First-principles data

We ran r2SCAN on BiIn2SbO8 [Cmmm] and found that its energy offset between the first and second valence bands is 0.41 eV.
When La2Y3In4 [P21/c] is calculated with r2SCAN, the N(EF) is 0.62 per eV per atom.